Computed values

| formula | space group | system | functional | remark | result |
|---|---|---|---|---|---|
| reaction Rh(C2H4)(Cp)* → Rh(Cp)* + C2H4* on Rh(111) | - | - | RPBE//rev-vdW-DF2 | - | E_a from the adsorbed reactant 0.59 eV |
| V_O in a-In-Ga-Zn-O (In:Ga:Zn = 1:1:4) | - | number of atoms: 156, sample index: 5 | r2SCAN meta-GGA | a learned potential made the glass; not checked against measurements | ⟨E⟩ over all locally relaxed O sites minus E of the most stable configuration found, charge state +2 1.62 eV; site-to-site standard deviation of the energy across all O sites, charge state +2, local relaxation only 0.65 eV |
| the aqueous cleavage of the Si-O bond of SiF2-O in the ring SiF2O(SiH2O)2 (a cluster model of strained SiO2) by acid hydrolysis with H3O⁺ | - | 3 further explicit waters, etchant at 1 mol/L, associative path | ωB97M-V/C-PCM//B3LYP-D4 | this method missed its lab check; probably too high, as the hydronium must stay beside the bond | largest free energy barrier at 25 °C measured from the reactants or any preceding minimum 81.3 kJ mol⁻¹; log10 of the per-bond transition state theory rate in s⁻¹ at 25 °C in 1 M etchant -1.5 |
| reaction Ni(dmap)2* → Ni(dmap)* + dmap* on Ni/Si-terminated NiSi(111) | - | dmap: 1-dimethylamino-2-propoxide | optB88-vdW//rev-vdW-DF2 | this method puts whole depositions too far uphill | surface reaction energy ΔE, each adsorbate in its own cell -3.15 eV |
| underdense amorphous InGaZnO4 of density 4.75 g/cm³ | - | O atom (bonded to 3 In and 1 Zn; 3.46 Å from the defect) at an O vacancy (charge 0; the missing O was bonded to 1 In, 1 Ga and 1 Zn; nearest metals In at 1.7 Å, Ga at 1.7 Å, Zn at 2.4 Å, Ga at 3.0 Å and Zn at 3.7 Å) | LAK on r2SCAN geometries | such values missed their lab check; a learned potential made the glass; the sign means little, as η is near 1 | ¹⁷O quadrupole coupling constant (C_Q) -2.37 MHz |
| HfZrO4 | Pc, #7 | C_O-V_O pair, polar orthorhombic phase, Hf and Zr in alternate (001) planes, charge +3, spin 1/2, on the O site with 1 Hf and 2 Zr at a mean 2.11 Å and the O site with 2 Hf and 1 Zr at a mean 2.11 Å, about C1 symmetry, nucleus: Zr with 6 O at 2.04 to 2.28 Å and 1 C at 2.27 Å, 2.27 Å from the atom with the most spin | r2SCAN on HSE06 geometries | the isotropic part lacks core polarization; in a test radical the isotropic part was over 25% off the all-electron value | b(⁹¹Zr) (axial hf coupling, A∥ = a + 2b) -7.24 MHz |
| TiAlN2 | I4_1/amd, #141 | Cu_N defect, alloy with ordered site occupancies | PBEsol on r2SCAN geometries | not checked against measurements | solution energy of Cu relative to bulk Cu and N2 7.93 eV |
| gas-phase dissociative ionization e⁻ + SiHEt3 → SiHEt2⁺ + C2H5 + 2 e⁻ | - | - | CCSD(T)//ωB97X-D3(BJ) | not checked against measurements | thermochemical onset at 0 K 10.26 eV |